rev-vdW-DF2 gives the band of the symmetric N-H stretch of weakly hydrogen-bonded NH2 bonded to Si (one mode per cell) at the reacting site after the step N-H* + Hf(NEtMe)4 → N-Hf(NEtMe)3* + HNEtMe on (0001)-oriented β-Si₃N₄ with 6.0 NH₂ and 6.0 NH surface species per nm² (cell area 1.5 nm²) (remark: such values missed their lab check in r2SCAN+rVV10; the product may have lower forms) an ω_harm of 3394 cm⁻¹.

RPBE//r2SCAN+rVV10 predicts that the etch step (*Ge)2(*GeF)GeF + NH3(g) → (*Ge)2(*GeF)Ge(NH2) + HF(g) (NH3 replacing F) on Ge(100)-(2×1):F with one F per dimer atom (1.28 nm² surface cell) (remark: r2SCAN+rVV10 missed its lab check on barriers; a lower path may exist) has an intrinsic activation barrier (referenced to the adsorbed reactants) of 0.44 eV, a TS energy relative to isolated reactants of 0.12 eV, a reverse barrier height (from an intermediate state) of 0.18 eV and an overall reaction barrier, taken as the greatest climb from any state to a later one on the energy profile including desorption of 0.64 eV.

ωB97M-V/C-PCM//B3LYP-D4 predicts that the aqueous cleavage of the Si-C bond of SiH-CH2 at a corner of the cage Si4(CH2)6, whose other corners bear H (a cluster model of SiC) by water (3 further explicit waters, in pure water, an alternative to the lowest path found, direct path with no adduct) (remark: this method missed its lab check) has an activation free energy at 25 °C (largest rise from the reactants or any earlier minimum) of 234.5 kJ/mol.

LAK on r2SCAN geometries predicts that ZnSe (F-43m) at a substitutional N doping level of 6.9×10²⁰ cm⁻³ (Se-site dopant fraction x = 3.12%) (periodic dopants in the neutral charge state, lattice vectors of the r2SCAN-relaxed undoped host, spin-orbit effects omitted) (remark: not checked against measurements) has a ratio of free-hole concentration to dopant concentration of 1.

rev-vdW-DF2//r2SCAN+rVV10 predicts that the reaction N-H* + MoO2Cl2 → N-MoO2Cl* + HCl (first ligand exchange) on aminated monoclinic HfO2(001), with 3.8 bridging NH2 and 3.8 bridging OH per nm² (1.06 nm² surface cell) (remark: not checked against measurements) has a reaction energy at the most stable site found, from separated reactants to separated products of -0.41 eV.

r2SCAN+rVV10 gives a top Cu atom (originally bonded to 4 Cl) carrying 1 acnac (the surface has 1 Cl fewer; acnac = 4-iminopent-2-en-2-olate) on CuCl₂(001) (1.67 nm² surface cell) (remark: a lower magnetic state may exist) a net Bader charge on the Cu atom of 1.09 e, a Σq_Bader over the ligands of -0.41 e, a Cu atom outward displacement of 1.81 Å, a shortest bond distance from the Cu atom to the surface of 2.26 Å and a residual coordination number of the Cu atom to the surface of 2.

r2SCAN meta-GGA gives an O atom (bonded to 2 In and 2 Ga; 3.77 Å from the defect) at an O vacancy holding one H (charge +1; as H on metal; the missing O was bonded to 1 In and 2 Ga; nearest metals Ga at 1.8 Å, Ga at 2.0 Å, In at 2.6 Å, In at 3.3 Å and In at 3.3 Å) in amorphous In-Ga oxide (In:Ga = 2:1) (remark: not checked against measurements; a learned potential made the glass; without the cell's charged background, about 0.2 eV higher per unit of positive charge; with the core hole its sign may differ) an initial-state ΔBE(O 1s) vs. the O mean in the defect-free film of 0.03 eV and a defect-induced initial-state shift in the O 1s binding energy of the same atom of 0.19 eV.

HSE06 hybrid DFT gives an erbium-for-indium substitution in cubic ordered In0.25Al0.75As in P-43m (chemically ordered alloy) a sole stable charge state of 0.00 e.

HSE06 on r2SCAN geometries gives GaN (P63mc) with Sn on 2.78% of the N sites (1.2×10²¹ cm⁻³) (periodic array of neutral dopants, at the undoped r2SCAN lattice, no spin-orbit coupling) (remark: not checked against measurements; one dopant per cell can't show mixed charge states) a number of free carriers per dopant atom in the host bands of 0.00.

HSE06 hybrid DFT predicts that the (Y_Al–Mg_Al) defect complex in sapphire (aluminum oxide) (charge +2, spin 3/2, about C1 symmetry, nucleus: O with 2 Al at 1.91 to 1.92 Å, 1 Mg at 2.00 Å, 1 Y at 2.12 Å and 1 O at 2.18 Å, 2.62 Å from the atom with the most spin) has a smallest-magnitude principal value of the ¹⁷O hyperfine tensor of -5.93 MHz, a ¹⁷O A-tensor eigenvalue of intermediate magnitude of -7.62 MHz, a ¹⁷O principal hyperfine coupling constant (largest in magnitude) of -55.0 MHz and a core contribution to the ¹⁷O Fermi contact term of 13.9 MHz.

HSE06 hybrid DFT gives Mn on Mo's site beside an adatom of H in free-standing monolayer 2H-MoTe2 a most positive stable charge state of 1 e and a q_min (stable charge states) of -1 e.

PBEsol ΔSCF on HSE06+D3(BJ) geometries gives an O atom (bonded to 3 Hf at 2.02 to 2.21 Å; 2.2 Å from the defect's centre; 4.1 Å into the amorphous HfO2 from the interface) at an O vacancy (charge +2; 3.1 Å into the amorphous HfO2 from the interface) in a stack of a-HfO₂ on monolayer MoS₂ (remark: atoms' shifts narrowly missed their lab check; one small model of the interface) an O 1s binding energy shift with respect to the same atom without the defect of 0.78 eV, an initial-state component of the O 1s CLS vs. the same atom in the defect-free cell of 0.87 eV and a final-state contribution to the O 1s core-level shift relative to the same atom without the defect of -0.09 eV.